Calculated properties

Q: What does anisotropic Eliashberg theory in r2SCAN give for CaCu6Ge2 (P4/mmm)?
A: The anisotropic Migdal–Eliashberg critical temperature T_c calculated with r²SCAN is 0.0 K.

Task: estimate the r²SCAN result for Ba3CdO9Ta2 (P-3m1).
Answer: r2SCAN-BTE κ_l ∥ a at 300 K 2.65 W/(m·K), BTE-calculated b-direction phonon thermal conductivity κ_ph at 300 K in r2SCAN 2.65 W/(m·K), lattice thermal conductivity κ_L in the c direction at 300 K from the phonon BTE with the r2SCAN functional 1.77 W/(m·K), phonon mean free path at which the normalized cumulative κ_L reaches 0.5 (BTE with r2SCAN, T = 300 K) 2.5 nm, r2SCAN-BTE orientationally averaged lattice thermal conductivity at 300 K in the isotopically pure limit 2.36 W/(m·K) and τ_4ph⁻¹/τ_tot⁻¹ for heat-carrying modes (r2SCAN-BTE, T = 300 K) 21.0 %